Calculated properties

[r²SCAN] In5ScN6 (P31m): average electron effective mass = 0.15 mₑ
[r²SCAN+rVV10] Mo2OF8 (C2/m, monoclinic) (remark: doubtful): average electron effective mass = 3.14 mₑ
[r²SCAN] Ca3SnGe2Te6 (P1, triclinic) (remark: doubtful): average electron effective mass = 0.20 mₑ
[v2-sregTM] Cs3Na3P2 (cesium sodium phosphide) (R-3m, rhombohedral): average electron effective mass = 0.18 mₑ
[LDA (VWN)] In2SeI4 (I4/mmm): average electron effective mass = 0.42 mₑ
[BEEF-vdW] RbAgTiF6 (rubidium silver titanium fluoride) (P312, trigonal) (remark: doubtful): average electron effective mass = 6.08 mₑ
[PBEsol] SrPbAlNbO6 (F-43m, cubic) (remark: doubtful): average electron effective mass = 1.02 mₑ
[PBEsol] Mg2LaZnP3 (P63/mmc): average electron effective mass = 0.44 mₑ
[r²SCAN+D3(BJ)] ScIn3Se6 (scandium indium selenide) (R3m, rhombohedral): average electron effective mass = 0.32 mₑ
[r²SCAN] Cs6Br5Cl (P-62m, hexagonal): average electron effective mass = 0.40 mₑ
[optB88-vdW] HgMg3O4 (mercury magnesium oxide) (P-4m2, tetragonal): average electron effective mass = 0.27 mₑ
[PBEsol] MgAs4O8 (P-1, triclinic): average electron effective mass = 1.09 mₑ
[mBJ] Mg2SnSiO6 (R3): average electron effective mass = 0.48 mₑ
[r²SCAN+D3(BJ)] Tl4H4TeSe3 (P1, triclinic): average electron effective mass = 0.24 mₑ
[PBEsol] scandium oxysulfide (P-3m1, trigonal): average electron effective mass = 0.78 mₑ
[LDA] MgCd4Te2S3 (Cm): average electron effective mass = 0.09 mₑ
[PBEsol] KCsMg2As2 (potassium cesium magnesium arsenide) (P4mm, tetragonal): average electron effective mass = 0.14 mₑ
[PBEsol] BaSr3O3 (barium strontium oxide) (R3m, rhombohedral): average electron effective mass = 0.30 mₑ
[HSE06] Na2CdZn3AlGaO8 (P1, triclinic): average electron effective mass = 0.32 mₑ
[PBEsol] ScYTa2O8 (scandium yttrium tantalum oxide) (P2, monoclinic) (remark: doubtful: two programs disagree under PBEsol): average electron effective mass = 2.58 mₑ
[PBEsol] Ca3SeC3 (Cmmm, orthorhombic): average electron effective mass = 0.37 mₑ
[mBJ] half-Heusler TiIrSb: average electron effective mass = 0.68 mₑ
[r²SCAN] CaMg2As2O8 (P-3, trigonal): average electron effective mass = 0.47 mₑ
[rVV10] Ti3S2O4 (C2/m, monoclinic) (remark: doubtful): average electron effective mass = 2.04 mₑ
[r²SCAN] Sn2GeSe2S (Cm, monoclinic) (remark: doubtful: it relaxed to a cell whose proportions differ from the given one's by over 8%): average electron effective mass = 0.22 mₑ
[r²SCAN] PbSnSSe (R3m, rhombohedral): average electron effective mass = 0.19 mₑ
[r²SCAN] LiBeZrAu intermetallic (F-43m, cubic): average electron effective mass = 0.99 mₑ
[PBEsol] Cs2PbS2O8 (R-3m, rhombohedral): average electron effective mass = 1.17 mₑ
[r²SCAN-L] SrTiN2 (strontium titanium nitride) (I-42d, tetragonal): average electron effective mass = 1.63 mₑ
[MS2] RbKAuAs (rubidium potassium gold arsenide) (P2_1/m, monoclinic): average electron effective mass = 0.33 mₑ
[r²SCAN] W3Te5O (Cm, monoclinic) (remark: doubtful): average electron effective mass = 0.74 mₑ
[r²SCAN] NaLiLaYTe4 (P2/m) (remark: doubtful): average electron effective mass = 0.47 mₑ